PBEsol on rescaled r²SCAN geometries gives Cl at a vacancy trap on the Si sublattice of trinickel silicide [Pm-3m] (Cl at a site neighboring 12 Ni) (remark: not checked against measurements; the small cell strains the interstitial, raising its energy) an interstitial Cl–vacancy binding energy without zero-point correction (positive = attractive) of 5.74 eV and a Cl–vacancy binding energy (relative to interstitial Cl, positive for attraction, with r2SCAN ZPE correction) of 5.79 eV.